## ordered WSe1.75Te0.25 (P3m1), -1.2% biaxial strain parallel to (0001)
PET-MAD-S 1.6+D3(BJ) (machine-learned potential) results
energy relative to the unstrained cell: 4.214 meV/atom
mean in-plane stress, positive in tension: -2.689 GPa

## AsNbPTa (Cm), under uniaxial strain of -1.5% in the [010] direction
PBEsol results
energy relative to the unstrained cell: 2.922 meV/atom
uniaxial stress, positive in tension: -3.726 GPa